Within rev-vdW-DF2, a (10-10)-oriented surface of MgCuP (space group P63mc, No. 186) (10.2 Å thick film) (remark: doubtful: it includes the strain energy of another functional's geometry) is found to have a specific surface energy of 1.08 J m⁻².
Within HSE, a (100)-oriented surface of TaV5C4 (space group C2/m, No. 12) (18.4 Å thick film) (remark: doubtful: it includes the strain energy of another functional's geometry) is found to have a specific surface energy of 2.60 J m⁻².
The (100) surface of Sr2Pt4Si3 (space group I-4m2) (8.3 Å film) was studied in r²SCAN, where its specific surface energy equals 1.13 J m⁻².
Within GGA-PBEsol, the (100) surface of CuSn2 (space group Pnma) (10.7 Å film) is found to have a specific surface energy of 0.69 J m⁻².
A (010)-oriented surface of Sc3CoCu2 (space group Cmmm, No. 65) (13.4 Å thick film) was studied in GGA-PBEsol, where its specific surface energy equals 1.37 J m⁻².
Within TM, a (110)-oriented surface of PdCu2Al (space group F-43m, No. 216) (6.3 Å thick film) (remark: doubtful: it includes the strain energy of another functional's geometry) is found to have a specific surface energy of 1.88 J m⁻².
Within DFT-LDA, a (101)-oriented surface of Sc4Co (space group I4/m, No. 87) (11.9 Å thick film) (remark: doubtful: it includes the strain energy of another functional's geometry) is found to have a specific surface energy of 1.71 J m⁻².
Within PET-OMat-S (machine-learned potential), the (101) surface of ScPt5Zn4 (space group P4/mmm) (11.4 Å film) is found to have a specific surface energy of 1.49 J m⁻².
A (100)-oriented surface of ordered Ga0.6Al0.4P (space group Imm2, No. 44) (7.7 Å thick film) was studied in DFT-LDA (remark: doubtful: it includes the strain energy of another functional's geometry), where its specific surface energy equals 1.08 J m⁻².
The (010) surface of Rb2SnZn2Te4 (space group C2/m) (4.4 Å film) was studied in r²SCAN, where its specific surface energy equals 0.22 J m⁻².
Within MACE-MPA-0 (machine-learned potential), the (100) surface of ScZr2In3 (space group Cmmm) (8.8 Å film) is found to have a specific surface energy of 1.13 J m⁻².
A (110)-oriented surface of quaternary Heusler MnRhCoSn (4.3 Å thick film) was studied in HSE (remark: doubtful: it includes the strain energy of another functional's geometry), where its specific surface energy equals 1.55 J m⁻².
The (10-10) surface of ZrNiAuAl (space group P-3m1) (14.7 Å film) was studied in GGA-PBEsol, where its specific surface energy equals 2.25 J m⁻².
Within r²SCAN, a (110)-oriented surface of CsRbAuP (space group Ama2, No. 40) (12.2 Å thick film) is found to have a specific surface energy of 0.47 J m⁻².
Within GGA-PBEsol, the (100) surface of MnPt7Ge2 (space group I4/mmm) (7.9 Å film) is found to have a specific surface energy of 1.82 J m⁻².
Within GGA-PBEsol, a (11-20)-oriented surface of ordered Sn0.25Ge0.75S0.5Se0.5 (space group R3m, No. 160) (7.8 Å thick film) is found to have a specific surface energy of 0.28 J m⁻².
A (11-20)-oriented surface of PtBi2Se (space group R-3m, No. 166) (4.0 Å thick film) was studied in SevenNet-0 (machine-learned potential), where its specific surface energy equals 0.37 J m⁻².
A (10-10)-oriented surface of La2Sc (space group R32, No. 155) (3.6 Å thick film) was studied in r2SCAN+SOC (remark: doubtful: it includes the strain energy of another functional's geometry), where its specific surface energy equals 0.96 J m⁻².
Within HSE, a (010)-oriented surface of Ga2BP3 (space group Cm, No. 8) (10.9 Å thick film) (remark: doubtful: it includes the strain energy of another functional's geometry) is found to have a specific surface energy of 0.88 J m⁻².
A (100)-oriented surface of GdCuGa3 (space group I4mm, No. 107) (8.2 Å thick film) was studied in mBEEF (remark: doubtful: it includes the strain energy of another functional's geometry), where its specific surface energy equals 1.18 J m⁻².
A (010)-oriented surface of Sr2CaGa2Ge2 (space group Immm, No. 71) (6.9 Å thick film) was studied in r²SCAN, where its specific surface energy equals 0.97 J m⁻².
A (101)-oriented surface of tetragonal YNbO4 (space group I41/a, No. 88) (4.7 Å thick film) was studied in vdW-DF2 (remark: doubtful: it includes the strain energy of another functional's geometry), where its specific surface energy equals 1.10 J m⁻².
A (101)-oriented surface of body-centered tetragonal Ga (9.5 Å thick film) was studied in OFR2, where its specific surface energy equals 0.45 J m⁻². When Ga (Cmce) is measured, the mean surface energy is 0.77 J/m² (293 K).
Within r²SCAN, a (110)-oriented surface of Ag3Cu2 (space group P4/mmm, No. 123) (8.0 Å thick film) is found to have a specific surface energy of 1.18 J m⁻².